DFT results

Compound  Symmetry  Functional  Elastic shear modulus [GPa]  Elastic modulus [GPa]  Poisson's ratio ν  Calculated density [g/cm3]  Bulk modulus of elasticity [GPa]  A^U  experiment
Bi₂MgMnO₆  R3, #146  r2SCAN+U  60.6  155  0.27  8.24  111  0.52  -
YMo₂SbO₉  C2/c, #15  DFT-r2SCAN  29.3  74.2  0.27  4.48  50.9  0.42  -
Sr₂AgHfS₅  Cmc2₁, #36  DFT-r2SCAN  24.0  62.2  0.30  4.96  49.8  0.45  -
ScAlCr₂S₆  R3, #146  DFT-r2SCAN  53.2  135  0.27  3.38  98.2  0.27  -
CrRu₅Ga₄  P4/mmm, #123  DFT-r2SCAN  112  288  0.29  10.4  227  0.21  -
InGaCr₂O₆  R3, #146  r2SCAN+U  103  266  0.30  6.14  215  0.07  -
CaNiAs  I4₁md, #109  DFT-r2SCAN  43.3  111  0.29  5.06  84.8  0.07  -
MnInGaF₆  P312, #149  r2SCAN+U  11.3  30.7  0.37  3.94  32.9  1.3  -
HfTa₂B₆  P6/mmm, #191  DFT-r2SCAN  225  538  0.20  12  295  0.21  -
YRh₃  P6₃/mmc, #194  DFT-r2SCAN  69.4  185  0.33  9.65  181  0.22  -
YCo2SiP  I4mm  DFT-r2SCAN  103  254  0.23  6.25  154  0.14  -
YRh₂In  Fm3̄m, #225  DFT-r2SCAN  59.1  156  0.32  9.47  142  0.09  -
SrCdP₄O₁₂  P2₁/c, #14  DFT-r2SCAN  29.3  74.1  0.26  3.59  51.7  0.48  -
La₂Ag₄Al₃Sn  P4̄m2, #115  DFT-r2SCAN  31.6  83.8  0.33  6.82  79.7  0.54  -
BaYTe₂F  P4/mmm, #123  r2SCAN+rVV10  28.2  71.4  0.27  5.29  50.9  1.5  -
Cu₄Al₃  R3̄, #148  DFT-r2SCAN  52.1  139  0.34  6.30  142  9.0  Cu4Al3 (ζ): density = 5.6 g/cm³